DFT results

crystal	space group	case	theory	remark	mean electron mass [m_e]
Na4C4PN3	Fmm2	-	DFT (PBEsol)	-	1.56
CuIrS2	P21/m	-	r2SCAN meta-GGA	-	0.37
C3N2H4I	C2/m	-	HSE06+D3	-	1.73
hexagonal strontium nickelate	-	-	DFT-LDA	-	1.23
GeAs2Te4	R-3m	sheet, 1 layer	TASK	-	0.07
CdCl2-type nickel dioxide	-	two-dimensional structure, N = 3 layers	rVV10	-	0.90
CaB2C2	I4/mcm	-	DFT-LDA	-	0.64
Cs4Co2SeS3F2	Cm	-	HSE06 hybrid DFT	doubtful	1.01